Calculated properties

GW (G0W0 from PBEsol) run on Ba4Ge3O10 (space group I4/mmm) finished: theoretical band gap Eg = 1.80 eV
PET-OMat-S (machine-learned potential) run on ordered Mg0.6Hg0.4O (space group R-3m) (remark: without LO-TO splitting) finished: highest-frequency Γ mode without LO–TO splitting = 518 cm⁻¹
HSE12s run on TaVGa (space group Imma), +0.5% equibiaxial strain in (100) finished: DOS within ~0.2 eV of EF = 0.511 states/eV per atom, elastic strain energy = 0.942 meV per atom, mean in-plane stress σ∥ (positive = tensile) = 1.975 GPa
r2SCAN+D3(BJ) run on SnGe5P6 (space group Cm) finished: min. Sn–1NN distance = 2.506 angstrom, maximum first-shell bond length around tin = 2.612 angstrom
WC run on BaMg2O3 (space group Immm), P = 2 GPa finished: theoretical Eg^dir = 3.413 eV
LDA run on LiAlSnPbO6 (space group R3) (remark: doubtful: it includes the strain energy of another functional's geometry) finished: formation enthalpy = -2.13 eV per atom
PBEsol run on ordered Mg2Sn0.5Si0.5O4 (space group I-4) (remark: without LO-TO splitting) finished: highest-frequency Γ mode without LO–TO splitting = 853 cm⁻¹
r2SCAN run on HgSnAsSb (space group I212121), on the lattice of CdSnAsSb finished: average nearest-neighbor distance = 2.703 angstrom, mean Hg-site bond distance (CN = 4) = 2.740 angstrom
r2SCAN+rVV10 run on Ba3Zn2O5 (space group Immm) (remark: doubtful) finished: hole effective mass (harmonic mean over directions) = 1.774 m_0
LDA run on BaCaSnBi (space group Pmmm) finished: DOS within ~0.4 eV of EF = 0.548 states/eV per atom
HISS run on ordered GaP0.25As0.5Sb0.25 (space group P-4m2) finished: theoretical band gap Eg = 1.55 eV
HSE06 run on CdZr2N (space group R-3m), constrained to the MgZr2N lattice finished: DOS within ~0.2 eV of EF = 0.463 states/eV per atom, average Fermi velocity = 4.432 10⁵ m/s
HSE06 run on CuCd2AlS4 (space group I-4), constrained to the CuHg2AlS4 lattice finished: average nearest-neighbor distance = 2.351 angstrom, mean Cd-site bond distance (CN = 4) = 2.550 angstrom
DD-RSH-CAM run on MgTe (space group F-43m), +0.8% biaxial strain in the (001) plane finished: theoretical Eg^dir = 3.556 eV; vs experiment: unstrained MgTe (zincblende, F-43m): band gap 3.4 eV (direct, low temperature)
HSE06 run on Mg2LaYPd2Si4 (space group C222) finished: DOS within ~0.4 eV of EF = 0.203 states/eV per atom, polycrystalline shear modulus in the Voigt-Reuss-Hill approximation = 65.22 GPa, Hill Young's modulus EH = 161.2 GPa, highest Γ-point phonon frequency of the simulation cell = 456.3 cm⁻¹, energy relative to the composition-weighted average of MgLaPdSi2 and MgYPdSi2 in their I-4m2 forms = 8.920 meV per atom, VRH Poisson's ratio = 0.235
HSE06 run on Sc3S2 (space group R-3m) finished: average volume per atom = 19.4 A^3/atom